Calculated properties

Q: What does transition-state theory on rev-vdW-DF2//r2SCAN+rVV10 (no better than guessing on published processes) give for the initial uptake of RuO4 with no inhibitor on bare Cu(100) surface relative to amorphous SiO<sub>2</sub> with 4.1 OH nm⁻² (precursor gas at 10 Pa) (remark: this method missed its lab check on sticking probabilities; first steps on ideal surfaces, not a film's selectivity; one patch of a glass that a learned potential made; the limits are for a further step that takes 1 s or no time; the slab has a lower form; this approach missed its lab check on selectivity; uptake on Cu(100) may be too high)?
A: The lower limit of the common logarithm of the Cu(100)-to-SiO<sub>2</sub> uptake-rate ratio at 150 °C is 12.2, the lower limit of the common logarithm of the Cu(100)-to-SiO<sub>2</sub> uptake-rate ratio at 250 °C is 10.7, the lower limit of the common logarithm of the Cu(100)-to-SiO<sub>2</sub> uptake-rate ratio at 350 °C is 9.6, the maximum log10 ratio of uptake rates, Cu(100) over SiO<sub>2</sub>, at 150 °C (upper bound) is 24.7, the maximum log10 ratio of uptake rates, Cu(100) over SiO<sub>2</sub>, at 250 °C (upper bound) is 23.1 and the maximum log10 ratio of uptake rates, Cu(100) over SiO<sub>2</sub>, at 350 °C (upper bound) is 21.9.